Crystal & Symmetry & Case & Theory & Remark & Result \\
\hline
CdZn7S6Se2 & Cm & Sb substituting for S (site 1 of 6), 1 in 12 & DFT-PBEsol & doubtful & total spin magnetic moment of the cell 0.333 μB; highest spin magnetic moment among all atomic sites 0.080 μB \\
Ga4BAs3Sb2 & R3m, No. 160 & neutral vacancy on the As sublattice (site 1 of 3), 40-atom cell & DFT-r2SCAN & doubtful: the moment doesn't fit the electron count, so bands are partly filled on this k-mesh & total spin magnetic moment of the cell 0.556 μB; highest spin magnetic moment among all atomic sites 0.089 μB \\
TiSiO4 & F-43m, No. 216 & Nb dopant on a Ti site, 1 in 4 & LAK & - & total spin magnetic moment of the cell 1 μB; highest spin magnetic moment among all atomic sites 0.630 μB \\
CaGaAlS4 & C2/c & Co substituting for Ga, 1 in 6 & r²SCAN+rVV10 & - & total spin magnetic moment of the cell 4 μB; highest spin magnetic moment among all atomic sites 2.572 μB \\
SnS2 & R-3m, No. 166 & Ir dopant on a Sn site (site 1 of 2), 1 in 12 & GAM & - & total spin magnetic moment of the cell 1 μB; highest spin magnetic moment among all atomic sites 0.391 μB \\
orthorhombic MgSiN2 & Pna21, No. 33 & Au dopant on a Si site, 25% Au & TASK & doubtful: the moment doesn't fit the electron count, so bands are partly filled on this k-mesh & total spin magnetic moment of the cell 0.505 μB; highest spin magnetic moment among all atomic sites 0.122 μB \\
delafossite CuAlO2 & R-3m, No. 166 & Ni dopant on an Al site, 1 in 7 & DFT-PBEsol & - & total spin magnetic moment of the cell 1 μB; highest spin magnetic moment among all atomic sites 0.916 μB \\
CdHg3ZnS5 & Cm, No. 8 & neutral Hg on the S site (site 1 of 5), 30-atom cell & TPSSh & doubtful & total spin magnetic moment of the cell 0.000 μB \\
wurtz-stannite Li2CdGeS4 & - & neutral Li on the Ge site, 32-atom cell & r²SCAN+D3(BJ)-ATM & - & total spin magnetic moment of the cell 1 μB; highest spin magnetic moment among all atomic sites 0.240 μB \\
InGaAl2O6 & R-3, No. 148 & Ti dopant on an In site, 1 in 4 & PBEsol+SOC & - & total spin magnetic moment of the cell 0.948 μB; highest spin magnetic moment among all atomic sites 0.795 μB; highest atom-resolved orbital moment m_L in absolute value 0.167 μB \\
ScCoBN & P4/nmm, No. 129 & neutral Co on the Sc site, 32-atom cell & DFT (LDA) & doubtful & total spin magnetic moment of the cell 2.233 μB \\
Cd3Zn3S4Te2 & P3m1 & Ag substituting for Zn (site 3 of 3), 1 in 12 & DFT-r2SCAN & doubtful: the moment doesn't fit the electron count, so bands are partly filled on this k-mesh & total spin magnetic moment of the cell 0.556 μB; highest spin magnetic moment among all atomic sites 0.094 μB \\
PbAl2TiO6 & C2/c, No. 15 & neutral H interstitial defect, 40-atom cell & TASK & - & total spin magnetic moment of the cell 1 μB; highest spin magnetic moment among all atomic sites 0.296 μB \\
NiCr2TiO6 & R3, No. 146 & neutral Ti on the Cr site (site 1 of 2), 40-atom cell & DFT-PBEsol & - & total spin magnetic moment of the cell 14 μB; highest spin magnetic moment among all atomic sites 2.469 μB \\
In3As2Sb & P63mc, No. 186 & neutral vacancy on the Sb sublattice, 36-atom cell & DFT-r2SCAN & doubtful: the moment doesn't fit the electron count, so bands are partly filled on this k-mesh & total spin magnetic moment of the cell 0.753 μB; highest spin magnetic moment among all atomic sites 0.074 μB \\
huntite-type TmAl3B4O12 & - & N dopant on an O site (site 1 of 3), 1 in 24 & TASK & - & total spin magnetic moment of the cell 5 μB; highest spin magnetic moment among all atomic sites 1.882 μB \\
CaWO4 & I41/a & Rh substituting for W, 12.5% Rh & AK13 & - & total spin magnetic moment of the cell 0.998 μB; highest spin magnetic moment among all atomic sites 0.392 μB \\
GeO & Pca21, No. 29 & Br dopant on an O site, 1 in 16 & rVV10 & - & total spin magnetic moment of the cell 1 μB; highest spin magnetic moment among all atomic sites 0.109 μB \\
M-fergusonite LuNbO4 & - & Fe dopant on a Nb site, 1 in 4 & DFT-r2SCAN & - & total spin magnetic moment of the cell 3 μB; highest spin magnetic moment among all atomic sites 2.373 μB \\
K5F4Cl & R-3m, No. 166 & neutral vacancy on the F sublattice (site 1 of 2), 40-atom cell & DFT-r2SCAN & - & total spin magnetic moment of the cell 1 μB; highest spin magnetic moment among all atomic sites 0.021 μB \\
SiO2 & C2/m & Br substituting for O (site 4 of 8), 1 in 24 & optB88-vdW & - & total spin magnetic moment of the cell 1 μB; highest spin magnetic moment among all atomic sites 0.351 μB \\
Sr4MnSnO8 & P4/mmm, No. 123 & P dopant on an O site (next to 1 Sn), 1 in 16 & DFT-HSE06 & not the ground state; doubtful: the run may have ended in a false, metastable or unconverged electronic or spin state & total spin magnetic moment of the cell 5.889 μB; highest spin magnetic moment among all atomic sites 2.859 μB \\
M-EuTaO4 & - & N dopant on an O site (3-fold site), 1 in 16 & HSEsol & - & total spin magnetic moment of the cell 23 μB; highest spin magnetic moment among all atomic sites 5.971 μB \\
MgTiTa2O8 & C2, No. 5 & neutral vacancy on the Ta sublattice (8-fold site), 48-atom cell & DFT-r2SCAN & doubtful: two programs disagree under PBEsol & total spin magnetic moment of the cell 1 μB; highest spin magnetic moment among all atomic sites 0.673 μB \\